According to RPBE//rev-vdW-DF2, RuCl2* dissociation to RuCl* + Cl* at the (0001) surface of ruthenium (remark: this method puts whole depositions too far uphill) has a ΔE_rxn (species adsorbed separately) of -0.48 eV. At the RPBE//r2SCAN+rVV10 level, the reaction Mo(NtBu)2(NMe2)2 → Mo(NtBu)2(NMe2)* + NMe2* (Mo(NtBu)2(NMe2)2 = bis(tert-butylimido)bis(dimethylamido)molybdenum) on clean Mo(110) (1.54 nm² cell) (remark: not checked against measurements) shows a ΔE, separated reactants → adsorbed products, annealed surface of -1.51 eV.